Computed values

- PdIr7Si4 (I-42m): DFT-HSE06 lowest optical phonon at the zone centre (negative if imaginary) 87.97 cm⁻¹
- CsZnP (P6_3/mmc): PET-OMat-S+D3(BJ) (machine-learned potential) lowest optical phonon at the zone centre (negative if imaginary) 35.53 cm⁻¹